[r2SCAN+rVV10] cubic BN(100) covered by tetragonal ThOTe(001): interface separation energy = 0.337 J/m2, d_min (film–substrate) = 3.16 Å, interface dipole potential = -0.169 eV
[r2SCAN+rVV10] cubic ZrCoBi(110) covered by cubic Si(110): interface separation energy = 2.44 J/m2, d_min (film–substrate) = 2.25 Å, interface dipole potential = 1.21 eV
[r2SCAN+rVV10] cubic GaAs(110) covered by tetragonal MnF2(100): interface separation energy = 0.286 J/m2, d_min (film–substrate) = 3.01 Å, interface dipole potential = 0.535 eV
[r2SCAN+rVV10] InSe(0001) (P63/mmc) covered by orthorhombic Cs2S3(110): interface separation energy = 0.209 J/m2, d_min (film–substrate) = 3.32 Å, interface dipole potential = -0.810 eV
[r2SCAN+rVV10] cubic Ca3SnO(100) covered by cubic Ca3BiN(100), lattice match 2: interface separation energy = 2.52 J/m2, d_min (film–substrate) = 2.36 Å, interface dipole potential = -0.159 eV
[r2SCAN+rVV10] rock salt-type KCl(001)–Tl(0001) interface (remark: this method failed a lab check: a work of adhesion's change between two substrates): work of interfacial separation per unit area = 0.250 J/m2, work of adhesion (lesser of the work of separation and twice the metal surface energy) = 0.251 J/m2, Young contact angle θY = 118 deg
[r2SCAN+rVV10] P63/mmc Ti2AlN(0001) on Fm-3m MnS(100) (remark: this method failed a lab check: work of separation): interface separation energy = 2.67 J/m2
[r2SCAN+rVV10] Pmmn TaNi3(010) on P6/mmm NbB2(10-11): interface separation energy = 4.28 J/m2, d_min (film–substrate) = 1.96 Å, contact potential Vc = 0.303 eV
[r2SCAN+rVV10] Fd-3m ScNi2(100) on I41/a ZrGeO4(001) (remark: this method failed a lab check: work of separation): interface separation energy = 3.06 J/m2
[r2SCAN+rVV10] tetragonal Ca4Bi2O(001) covered by orthorhombic Ni2Si(001) (remark: this method failed a lab check: work of separation): interface separation energy = 1.60 J/m2
[r2SCAN+rVV10] hexagonal MoTe2(0001) covered by rhombohedral KNdTe2(0001): interface separation energy = 0.225 J/m2, d_min (film–substrate) = 3.47 Å, interface dipole potential = -1.51 eV
[r2SCAN+rVV10] hexagonal SrAgP(10-14) covered by cubic MgO(100), lattice match 2: interface separation energy = 0.584 J/m2, d_min (film–substrate) = 2.27 Å, interface dipole potential = -0.629 eV